Task: estimate the r2SCAN result for Ca on Zr's site at the I2 stacking fault on (0001) in Zr (space group #194).
Answer: distance from Ca to its nearest atom (on the site nearest the fault plane) 3.279 Å, distance from Ca to its nearest atom (far from the fault) 3.259 Å and relaxation volume (far from the fault) 6.9 Å³